| Crystal | Space group | Theory | Result |
|---|---|---|---|
| Ca1 Cl6 Ge1 K2 | #146 | r2SCAN+rVV10 | nearest neighbours (Ge–Cl) 2.65 Å; nearest neighbours (Ca–Cl) 2.69 Å; nearest neighbours (K–Cl) 3.09 Å |
| C12H15ClN4O3 | #2 | r2SCAN+rVV10 | nearest neighbours (H–Cl) 1.97 Å |
| A-site-ordered perovskite BiCu3Cr4O12 | - | r2SCAN+U | nearest neighbours (Cr–O) 1.93 Å; nearest neighbours (Cu–O) 1.96 Å; nearest neighbours (Bi–O) 2.57 Å |
| Ga3 Ni1 Pt4 Sr2 | #115 | r²SCAN | nearest neighbours (Pt–Ga) 2.51 Å; nearest neighbours (Ni–Pt) 2.54 Å; nearest neighbours (Sr–Pt) 3.20 Å |
| Na3 Pu1 S6 Sc2 | #12 | r²SCAN | nearest neighbours (Sc–S) 2.62 Å; nearest neighbours (Pu–S) 2.76 Å; nearest neighbours (Na–S) 2.80 Å |
| Ba4 La1 O12 Pu3 | #229 | r²SCAN | nearest neighbours (Pu–O) 2.10 Å; nearest neighbours (La–O) 2.33 Å; nearest neighbours (Ba–O) 3.13 Å |
| Mg3 Sc2 | #123 | r²SCAN | nearest neighbours (Mg–Mg) 3.09 Å; nearest neighbours (Sc–Mg) 3.09 Å |
| Co1 Ge2 Sr1 | #166 | r²SCAN | nearest neighbours (Co–Ge) 2.44 Å; nearest neighbours (Sr–Ge) 3.16 Å |